Simulation summary

HCOOH* → CHOH* + O* on Ru(0001) precovered with 5.9 CO/nm², 1.02 nm² cell
functional: rev-vdW-DF2
remark: this method missed its lab check on clean surfaces' barriers; any barrier to entering the layer is left out
energy of the transition state relative to the gas-phase reactant: -0.09 eV

elementary step BH3* → BH2* + H* on Cl-covered Mo(110) with 8.9 preadsorbed Cl atoms per nm², 1.12 nm² cell
functional: optB88-vdW//rev-vdW-DF2
remark: the same calculation in rev-vdW-DF2 missed its lab check on clean surfaces' barriers; any barrier to entering the layer is left out
energy of the transition state relative to the gas-phase reactant: -0.61 eV

N2H4* → NH2NH* + H* on acac-precovered Rh(111) (1.9 acac/nm²), 1.57 nm² cell, acac: acetylacetonate
functional: optB88-vdW//rev-vdW-DF2
remark: the same calculation in rev-vdW-DF2 missed its lab check on clean surfaces' barriers; the barrier may be too high, as the path starts above the reactants' lowest state; any barrier to entering the layer is left out
energy of the transition state relative to the gas-phase reactant: -0.72 eV

the reaction Ni(iPr-amd)2* → Ni(CH3CH(CH3)NC(CH3)NC(CH3)CH3)(iPr-amd)* + H* on Al/Ni-terminated NiAl(110) precovered with 2.4 CH3 per nm², 1.64 nm² cell, iPr-amd: N,N'-diisopropylacetamidinate
functional: RPBE//rev-vdW-DF2
remark: the surface itself rearranges
energy of the transition state relative to the gas-phase reactant: 1.99 eV

SiClI3* → SiI3* + Cl* on the Si/Ti-terminated C54-TiSi2(131) surface (lattice parameters a < b < c)
functional: rev-vdW-DF2
remark: this method missed its lab check; it probably has a faster way to split; only an estimate, as no saddle converged; a reactant or product has no intact minimum
energy of the transition state relative to the gas-phase reactant: -2.60 eV

AlH2(Me-amd)* decomposition to AlH2* and Me-amd* on Cu(111), Me-amd: N,N'-dimethylacetamidinate
functional: r2SCAN+rVV10//rev-vdW-DF2
remark: the same calculation in rev-vdW-DF2 missed its lab check; DFT didn't follow the whole path; a reactant or product has no intact minimum
energy of the transition state relative to the gas-phase reactant: -1.08 eV

reaction Al(CH3CH(CH2)CH3)2(Cp)* → Al(CH3CH(CH2)CH3)2* + (Cp)* on Al-terminated Al3Ta(110)
functional: RPBE//rev-vdW-DF2
remark: the barrier may be too low, as DFT didn't follow the whole path
energy of the transition state relative to the gas-phase reactant: 0.86 eV

the reaction CH3Cl* → CH3* + Cl* on Ni/Si-terminated NiSi(010) (axes b < a < c)
functional: RPBE//rev-vdW-DF2
energy of the transition state relative to the gas-phase reactant: 0.84 eV

bond scission of adsorbed Si3H8 that gives SiH3SiH2* and SiH3* on the Si-terminated (110) surface of Mo5Si3
functional: rev-vdW-DF2
remark: this method missed its lab check; it probably has a faster way to split; only an estimate, as no saddle converged; a reactant or product has no intact minimum
energy of the transition state relative to the gas-phase reactant: -1.01 eV

SiI3OC(CH3)(CHC(CH3)(O))* → acac* + SiI3* on the Si-terminated NiSi2(111) surface, acac: acetylacetonate
functional: RPBE//rev-vdW-DF2
remark: only an estimate, as no saddle converged
energy of the transition state relative to the gas-phase reactant: 0.75 eV

decomposition SiH2I2* → SiH2I* + I* over Ni-terminated δ-Ni2Si(100), indexed with b < a < c
functional: optB88-vdW//rev-vdW-DF2
remark: the same calculation in rev-vdW-DF2 missed its lab check; it probably has a faster way to split
energy of the transition state relative to the gas-phase reactant: -2.25 eV

reaction SiH3F(a) → SiH3(a) + F(a) on IrSi(011), Si termination, b < a < c axis convention
functional: RPBE//rev-vdW-DF2
remark: it probably has a faster way to split
energy of the transition state relative to the gas-phase reactant: 0.73 eV